- LaGeSi [Imma]: r²SCAN reflectance (450 nm) 46 %, reflectance (550 nm) 53 %, reflectance (633 nm) 58 %, reflectance (650 nm) 59 %
- orthorhombic BaSO<sub>4</sub> [Cmcm, orthorhombic]: r²SCAN electron density of states mass 0.51 m_e, effective density of conduction states at 300 K 9.2e+18 per cm³, distance to the next conduction band 1.36 eV, hole mass 7.3 m_e, hole density of states mass 13 m_e, effective density of valence states at 300 K 1.1e+21 per cm³
- tetragonal NaGaBr<sub>2</sub> (sodium gallium bromide) [P4/mmm, tetragonal]: HSE06 calculated least direct gap 1.83 eV, calculated band gap with spin-orbit coupling 1.82 eV
- Ta2Ga5 [P4/mbm]: r²SCAN volume 16.9 Å³/atom
- orthorhombic ScZr<sub>2</sub>Ni<sub>4</sub>Ge<sub>2</sub>Si<sub>2</sub> [Immm, orthorhombic]: r²SCAN volume 14.6 Å³/atom
- monoclinic HgPuV<sub>2</sub>O<sub>8</sub> (mercury plutonium vanadium oxide) [C2/m, monoclinic]: r2SCAN+U energy above hull 28 meV/atom, density 5.51 g/cm³
- orthorhombic BiCu<sub>2</sub>O<sub>2</sub>(AsO<sub>4</sub>) [Pnma, orthorhombic]: r2SCAN shifted to the HSE06 gap refractive index at 589 nm (along a) 2.08, refractive index at 589 nm (along b) 2.22, refractive index at 589 nm (along c) 2.12
- monoclinic Li<sub>2</sub>B<sub>2</sub>O<sub>4</sub>(OH)<sub>4</sub> [P2<sub>1</sub>/c, monoclinic]: r2SCAN+rVV10 mean Bader charge (Li) 0.91 e, mean Bader charge (H) 0.64 e, mean Bader charge (B) 2.43 e, mean Bader charge (O) -1.15 e
- orthorhombic Ca-Cu-Zn compound Ca<sub>2</sub>CuZn [Amm2, orthorhombic]: r²SCAN reflectance (450 nm) 63 %, reflectance (550 nm) 67 %, reflectance (633 nm) 68 %, reflectance (650 nm) 69 %
- Ba12SrCa3 [P4/mmm]: r²SCAN formation energy 0.01 eV/atom
- triclinic C<sub>14</sub>H<sub>16</sub>CuN<sub>8</sub>O<sub>10</sub> [P-1, triclinic]: HSE06 calculated least direct gap 3.87 eV
- Rb2Mg2S3 [C2/m]: r2SCAN+rVV10 electron density of states mass 0.33 m_e, effective density of conduction states at 300 K 4.8e+18 per cm³, distance to the next conduction band 1.44 eV, hole mass 2.1 m_e, hole density of states mass 4.1 m_e, effective density of valence states at 300 K 2.1e+20 per cm³
- Eu6SbO12 [R-3]: r²SCAN volume 14.2 Å³/atom
- orthorhombic KPbCr<sub>2</sub>F<sub>9</sub> (potassium lead chromium fluoride) [Pnma, orthorhombic]: r2SCAN+U nearest neighbours (Cr–F) 1.88 Å, nearest neighbours (Pb–F) 2.42 Å, nearest neighbours (K–F) 2.72 Å
- NbS2 [R-3m]: r2SCAN+rVV10 width of hyperbolic range 0.19 eV, mean interband ε2 from 800 to 2500 nm 8.4
- monoclinic C<sub>3</sub>H<sub>10</sub>N<sub>2</sub>O<sub>3</sub> [P2<sub>1</sub>/c, monoclinic]: r2SCAN+rVV10 mean Bader charge (C) 0.96 e, mean Bader charge (H) 0.35 e, mean Bader charge (O) -1.30 e, mean Bader charge (N) -1.24 e